[RPBE] Cr solute at the Σ5(210)[001] STGB in bcc Mo, one solute atom per 0.89 nm² (remark: only its sign in r2SCAN was checked against measurements; the fracture surfaces are metastable): change in ideal work of separation per segregant atom, Rice-Wang thermodynamic model, segregant remaining at its as-fractured site (negative if embrittling) = 0.06 eV
[RPBE] Ta replacing Si at the coincidence-lattice interface between Si-terminated CoSi2(111) and β-Si3N4(0001), one solute atom per 0.49 nm², matched at 4:1 surface cells, rotated by 0°, Si3N4 strained by -1.2% and -1.2% (remark: the same calculation in r2SCAN missed its lab check; an idealized interface, with no sites tried inside the Si3N4; depends on the coverage, as the cell is narrow; the fracture surfaces are metastable): Rice-Wang change in work of separation per solute atom, solute on the CoSi2 fracture surface (negative if embrittling) = -0.29 eV
[RPBE+D4] Co at the coincidence interface of Mo(110) with two sheets of graphene, one solute atom per 1.12 nm², matched at 16:22 surface cells, rotated by 6.2°, graphene strained by -0.1% and -2.6% (remark: the same calculation in r2SCAN missed its lab check; an idealized interface, with no sites tried inside the graphene; its dispersion energy is unsure; its electronic state is unsure): change in ideal work of separation per segregant atom, Rice-Wang thermodynamic model, segregant on the Mo fracture surface (negative if embrittling) = -0.11 eV
[DFT-PBEsol] germanium at the coincidence-lattice interface of rhodium (111) with the (0001) face of β-phase Si3N4, one solute atom per 1.56 nm², matched at 25:3 surface cells, rotated by 30°, Si3N4 strained by 2% and 2% (remark: the same calculation in r2SCAN missed its lab check; an idealized interface, with no sites tried inside the Si3N4; the fracture surfaces are metastable; includes a transfer of charge that parted faces wouldn't have): Rice-Wang change in work of separation per solute atom, solute on the Si3N4 fracture surface (negative if embrittling) = 1.68 eV
[RPBE] Ni in place of Mo at the MoSi2(110) (tetragonal) / TiN(111) (Ti-terminated) coincidence interface, one solute atom per 0.71 nm², matched at 4:9 surface cells, rotated by 0.1°, TiN strained by 0.9% and 0.6% (remark: the same calculation in r2SCAN missed its lab check; an idealized interface, with no sites tried inside the TiN; the conductor would break within itself first): Rice-Wang change in work of separation per solute atom, solute on the TiN fracture surface (negative if embrittling) = 1.50 eV
[r2SCAN+rVV10] Ti substituting for Al at the coincidence interface of Al-terminated θ-CuAl2(001) with two sheets of graphene, one solute atom per 1.08 nm², matched at 3:20 surface cells, rotated by 15°, graphene strained by 3.5% and -0.4% (remark: the same calculation in r2SCAN missed its lab check; an idealized interface, with no sites tried inside the graphene): Rice-Wang change in work of separation per solute atom, solute on the CuAl2 fracture surface (negative if embrittling) = -0.02 eV, W_sep(segregated) − W_sep(clean) per unit area, solute on the CuAl2 fracture surface = 0.00 J/m²
[RPBE] yttrium impurity at the CSL Σ9 (221)[1-10] symmetric tilt boundary in fcc copper, one solute atom per 0.77 nm² (remark: only its sign in r2SCAN was checked against measurements): Rice-Wang strengthening energy per solute atom (positive = strengthening, negative = embrittling), solute in its most stable site on either fracture surface = -0.21 eV
[DFT-r2SCAN] Fe at the coincidence interface of Mo(110) with Ti-terminated TiN(111), one solute atom per 0.98 nm², matched at 14:13 surface cells, rotated by 0.8°, TiN strained by 0.2% and -2.7% (remark: this method missed its lab check; an idealized interface, with no sites tried inside the TiN): Rice-Wang change in work of separation per solute atom, solute on the TiN fracture surface (negative if embrittling) = 0.46 eV, W_sep(segregated) − W_sep(clean) per unit area, solute on the TiN fracture surface = 0.07 J/m²
[DFT-r2SCAN] Co substituted for Si at the coincidence heterointerface between (110)-oriented tetragonal MoSi2 and (0001)-oriented β-Si3N4, one solute atom per 0.53 nm², matched at 3:1 surface cells, rotated by 29.9°, Si3N4 strained by 3.1% and 2.8% (remark: this method missed its lab check; an idealized interface, with no sites tried inside the Si3N4; the fracture surfaces are metastable; includes a transfer of charge that parted faces wouldn't have): Rice-Wang change in work of separation per solute atom, solute on the Si3N4 fracture surface (negative if embrittling) = 0.63 eV, W_sep(segregated) − W_sep(clean) per unit area, solute on the Si3N4 fracture surface = 0.19 J/m²
[DFT-PBEsol] Pt at the coincidence heterointerface formed by Ta-terminated trigonal Ta2N(0001) and Cu(111), one solute atom per 0.72 nm², matched at 13:9 surface cells, rotated by 13.9°, Ta2N strained by -1.2% and -1.2% (remark: the same calculation in r2SCAN missed its lab check; an idealized interface, with no sites tried inside the Ta2N; the conductor would break within itself first): change in ideal work of separation per segregant atom, Rice-Wang thermodynamic model, segregant on the Cu fracture surface (negative if embrittling) = 0.22 eV
[DFT-r2SCAN] aluminum on Si sites in the tetragonal MoSi2(110) / Ta-terminated WC-type TaN(0001) coincidence interface, one solute atom per 0.71 nm², matched at 4:9 surface cells, rotated by 0.1°, TaN strained by 2.8% and 2.5% (remark: this method missed its lab check; an idealized interface, with no sites tried inside the TaN; the host has moments that may be an artifact; the conductor would break within itself first): Rice-Wang change in work of separation per solute atom, solute on the TaN fracture surface (negative if embrittling) = 0.79 eV, W_sep(segregated) − W_sep(clean) per unit area, solute on the TaN fracture surface = 0.18 J/m²
[DFT-PBEsol] Cl replacing Al at the θ-CuAl2(001)/WC-type TaN(0001) coincidence interface (Al-terminated CuAl2, Ta-terminated TaN), one solute atom per 1.08 nm², matched at 3:15 surface cells, rotated by 15°, TaN strained by 0.1% and -3.7% (remark: the same calculation in r2SCAN missed its lab check; an idealized interface, with no sites tried inside the TaN; the fracture surfaces are metastable; the conductor would break within itself first): Rice-Wang change in work of separation per solute atom, solute on the CuAl2 fracture surface (negative if embrittling) = -2.49 eV
[RPBE] NiSi (MnP-type), (111) twin boundary, Mn on Si site, one solute atom per 1.14 nm² (remark: not checked against measurements; the cut leaves faces that lie above the crystal's plain ones): Rice-Wang strengthening energy per solute atom (positive = strengthening, negative = embrittling), solute in its most stable site on either fracture surface = -0.69 eV
[r2SCAN+rVV10] C substituting for Si at the coincidence interface of Pnma NiSi(010) with two sheets of graphene, one solute atom per 1.13 nm², matched at 4:21 surface cells, rotated by 12.6°, graphene strained by 2.4% and 1% (remark: the same calculation in r2SCAN missed its lab check; an idealized interface, with no sites tried inside the graphene; a lower, rearranged form isn't counted): Rice-Wang change in work of separation per solute atom, solute on the NiSi fracture surface (negative if embrittling) = -0.04 eV, W_sep(segregated) − W_sep(clean) per unit area, solute on the NiSi fracture surface = -0.01 J/m²
[DFT-PBEsol] Ti impurity at a coherent Ir(111)–Ru(0001) interface, one solute atom per 0.77 nm², matched at 1:1 surface cells, rotated by 0°, Ru strained by 0.5% and 0.5% (remark: the same calculation in r2SCAN missed its lab check; an idealized interface, with no sites tried inside the Ru; the conductor would break within itself first): change in ideal work of separation per segregant atom, Rice-Wang thermodynamic model, segregant on the Ir fracture surface (negative if embrittling) = -0.55 eV
[RPBE] Pb at the Cu(111)/TiN(111) coincidence interface with N-terminated TiN, one solute atom per 0.66 nm², matched at 4:3 surface cells, rotated by 30°, TiN strained by -2.4% and -2.4% (remark: the same calculation in r2SCAN missed its lab check; an idealized interface, with no sites tried inside the TiN): change in ideal work of separation per segregant atom, Rice-Wang thermodynamic model, segregant on the Cu fracture surface (negative if embrittling) = -2.02 eV
[RPBE] interstitial O at the Σ9 (221)[1-10] symmetric tilt grain boundary in fluorite CoSi2, one solute atom per 1.27 nm² (remark: not checked against measurements): change in ideal work of separation per segregant atom, Rice-Wang thermodynamic model, segregant remaining at its as-fractured site (negative if embrittling) = -1.39 eV
[DFT-r2SCAN] Ti substituting for Hf at the (110) twin boundary in monoclinic HfO2, charge 0, one solute atom per 1.15 nm² (remark: not checked against measurements; the cut leaves faces that lie above the crystal's plain ones): Rice-Wang strengthening energy per solute atom (positive = strengthening, negative = embrittling), solute in its most stable site on either fracture surface = -0.47 eV, ΔW_sep per unit area with the solute on its preferred fracture surface, at the most stable site = -0.07 J/m², solute segregation energy to the free surface of HfO2, substitutional bulk reference, most favourable site on either fracture surface (negative favours segregation) = -0.83 eV
[RPBE] Co substituted for W at the (211) twin boundary of C11b-type WSi2, one solute atom per 0.85 nm² (remark: not checked against measurements): Rice-Wang strengthening energy per solute atom (positive = strengthening, negative = embrittling), solute in its most stable site on either fracture surface = -1.37 eV
[RPBE] interstitial C at the Σ5 (310)[001] symmetric tilt grain boundary in L12 Al3Sc, one solute atom per 1.06 nm² (remark: not checked against measurements): Rice-Wang strengthening energy per solute atom (positive = strengthening, negative = embrittling), solute in its most stable site on either fracture surface = -0.20 eV
[DFT-r2SCAN] Nb at the Σ11 (113)[1-10] symmetric tilt grain boundary of fcc Ir, one solute atom per 0.86 nm² (remark: only its sign was checked against measurements): Rice-Wang strengthening energy per solute atom (positive = strengthening, negative = embrittling), solute in its most stable site on either fracture surface = 0.07 eV, ΔW_sep per unit area with the solute on its preferred fracture surface, at the most stable site = 0.01 J/m²
[RPBE] F at the bcc-W Σ17 (530)[001] symmetric tilt grain boundary, one solute atom per 0.88 nm² (remark: only its sign in r2SCAN was checked against measurements; a lower, rearranged form isn't counted): Rice-Wang strengthening energy per solute atom (positive = strengthening, negative = embrittling), solute in its most stable site on either fracture surface = -4.17 eV
[DFT-r2SCAN] interfacial B at coincident Ir(111)/TiN(001), one solute atom per 1.02 nm², matched at 16:11 surface cells, rotated by 4.3°, TiN strained by 3.6% and 0.3% (remark: this method missed its lab check; an idealized interface, with no sites tried inside the TiN): Rice-Wang change in work of separation per solute atom, solute on the TiN fracture surface (negative if embrittling) = 3.12 eV, W_sep(segregated) − W_sep(clean) per unit area, solute on the TiN fracture surface = 0.49 J/m²
[RPBE] Zr segregant at the O-terminated Ir(111)/SiO2(0001) coincidence interface (SiO2 as α-quartz), one solute atom per 0.83 nm², matched at 13:4 surface cells, rotated by 13.9°, SiO2 strained by -0.4% and -0.4% (remark: the same calculation in r2SCAN missed its lab check; an idealized interface, with no sites tried inside the SiO2; the partner has distorted; may depend strongly on the coverage; the fracture surfaces are metastable; the bare oxygen-rich face may have a lower form): change in ideal work of separation per segregant atom, Rice-Wang thermodynamic model, segregant on the Ir fracture surface (negative if embrittling) = 2.75 eV
[r2SCAN+rVV10] Ta at the coincidence interface of Cu(111) with two sheets of graphene, one solute atom per 0.66 nm², matched at 12:13 surface cells, rotated by 16.1°, graphene strained by -1.5% and -1.5% (remark: the same calculation in r2SCAN missed its lab check; an idealized interface, with no sites tried inside the graphene): change in ideal work of separation per segregant atom, Rice-Wang thermodynamic model, segregant on the Cu fracture surface (negative if embrittling) = -0.01 eV, change in ideal work of separation per area, solute remaining on the Cu surface = 0.00 J/m²
[RPBE] tantalum at the coincidence-lattice interface of molybdenum (110) with the (0001) face of β-phase Si3N4, one solute atom per 1.05 nm², matched at 15:2 surface cells, rotated by 19.5°, Si3N4 strained by 3.6% and 1.5% (remark: the same calculation in r2SCAN missed its lab check; an idealized interface, with no sites tried inside the Si3N4; the fracture surfaces are metastable; the parted face has a broken bond, near which the guest sits; includes a transfer of charge that parted faces wouldn't have): Rice-Wang change in work of separation per solute atom, solute on the Si3N4 fracture surface (negative if embrittling) = -0.28 eV
[DFT-r2SCAN] Ni at the coincidence interface of Rh(111) with TiN(001), one solute atom per 1.00 nm², matched at 16:11 surface cells, rotated by 4.3°, TiN strained by 2.4% and -0.8% (remark: this method missed its lab check; an idealized interface, with no sites tried inside the TiN; the host has moments that may be an artifact): Rice-Wang change in work of separation per solute atom, solute on the TiN fracture surface (negative if embrittling) = 2.13 eV, W_sep(segregated) − W_sep(clean) per unit area, solute on the TiN fracture surface = 0.34 J/m²
[DFT-PBEsol] Al-site Ti at the commensurate RuAl(110)/3C-SiC(111) heterointerface, Si-terminated on the SiC side, one solute atom per 1.64 nm², matched at 13:20 surface cells, rotated by 16.1°, SiC strained by 0.8% and -1.3% (remark: the same calculation in r2SCAN missed its lab check; an idealized interface, with no sites tried inside the SiC): Rice-Wang change in work of separation per solute atom, solute on the RuAl fracture surface (negative if embrittling) = 0.01 eV
[DFT-r2SCAN] interstitial B at the coincidence interface of RuAl(110) with O-terminated α-quartz SiO2(0001), one solute atom per 1.26 nm², matched at 10:6 surface cells, rotated by 0°, SiO2 strained by 1.1% and -1% (remark: this method missed its lab check; an idealized interface, with no sites tried inside the SiO2; the partner has distorted; the fracture surfaces are metastable; a lower, rearranged form isn't counted; may not be fully relaxed; the host has moments that may be an artifact; the interface was relaxed in a higher electronic state; on the faces it's nearly two separate defects; the conductor would break within itself first; the bare oxygen-rich face may have a lower form): Rice-Wang change in work of separation per solute atom, solute on the RuAl fracture surface (negative if embrittling) = -0.56 eV, W_sep(segregated) − W_sep(clean) per unit area, solute on the RuAl fracture surface = -0.07 J/m²
[RPBE] Cr at the (20-21)[1-210] symmetric tilt grain boundary in hcp Ru, one solute atom per 0.72 nm² (remark: only its sign in r2SCAN was checked against measurements): Rice-Wang strengthening energy per solute atom (positive = strengthening, negative = embrittling), solute in its most stable site on either fracture surface = -0.04 eV
[RPBE] W substituting for Co at the coincidence interface of Si-terminated CoSi2(111) with Ru(0001), one solute atom per 0.86 nm², matched at 7:13 surface cells, rotated by 5.2°, Ru strained by 2% and 2% (remark: the same calculation in r2SCAN missed its lab check; an idealized interface, with no sites tried inside the Ru; the conductor would break within itself first): Rice-Wang change in work of separation per solute atom, solute on the CoSi2 fracture surface (negative if embrittling) = 1.24 eV
[DFT-r2SCAN] fcc Rh Σ7 (321)[-111] symmetrical tilt boundary containing Sn, one solute atom per 0.81 nm² (remark: only its sign was checked against measurements; the host has moments that may be an artifact): Rice-Wang strengthening energy per solute atom (positive = strengthening, negative = embrittling), solute in its most stable site on either fracture surface = -1.56 eV, ΔW_sep per unit area with the solute on its preferred fracture surface, at the most stable site = -0.31 J/m²